DFT results

[r²SCAN+rVV10] halite-structure MgO with 2 Zr plus 4 Li on the Mg sublattice, 16 formula units per cell, lowest-energy config. found, stress = 0, SG C2/m (remark: not checked against measurements): effective co-ordination number of magnesium = 5.8, maximum deviation of magnesium from its ideal crystallographic position = 0.10 Å, average bond length at the Zr sites = 2.082 Å, minimum Zr bond distance d_min = 2.013 Å, effective co-ordination number of zirconium = 5.7, maximum deviation of zirconium from its ideal crystallographic position = 0.19 Å
[r²SCAN+rVV10] antipolar Pbca-Hf0.75Zr0.25O2 with 6.25% of the host cations replaced by magnesium and 3.12% of the oxygen sites left vacant to compensate, fully relaxed Hf23Zr7Mg2O62 supercell, one special quasi-random structure: ECN(Mg) = 5.6, d_mean(Mg), bond length = 2.114 Å, ECN(Hf) = 6.7, d_mean(Hf), bond length = 2.126 Å, ECN(Zr) = 6.5, d_mean(Zr), bond length = 2.143 Å
[r²SCAN+rVV10] tetragonal polymorph of Hf0.5Zr0.5O2 (P42/nmc) with 6.25% of its cation sites taken by Mg and 6.25% by W, fully relaxed Hf14Zr14Mg2W2O64 supercell, one special quasi-random structure (remark: the tetragonal cell is distorted, and is tetragonal only on average): ECN(Mg) = 5.4, d_mean(Mg), bond length = 2.109 Å, ECN(Hf) = 6.4, d_mean(Hf), bond length = 2.126 Å, ECN(Zr) = 6.4, d_mean(Zr), bond length = 2.135 Å
[r²SCAN+rVV10] layered hexagonal (held flat) Al0.75Sc0.25N with Mg on 4.17% of the cation sites and Si on 4.17% of the cation sites, stress-free, one quasi-random Al32Sc12Si2Mg2N48 cell: ECN(Mg) = 4.7, d_mean(Mg), bond length = 2.094 Å, ECN(N) = 4.5, d_mean(N), bond length = 1.991 Å